| Formula | Space group | Case | Method | Remark | ω$_{max}$(Γ) [cm⁻¹] |
|---|---|---|---|---|---|
| Ga3AlPBi3 | Pmm2 | on the lattice of Ga3AlPSb3 | DFT-PBEsol | without LO-TO splitting | 399 |
| CoPSe | P213 | - | DFT (LDA) | without LO-TO splitting | 398 |
| trigonal PbGaO$_{3}$ | P$\bar{3}$1m | - | DFT (LDA) | without LO-TO splitting | 658 |
| tetragonal PbZnAg$_{2}$Se$_{4}$ | I$\bar{4}$ | - | DFT-PBEsol | without LO-TO splitting | 202 |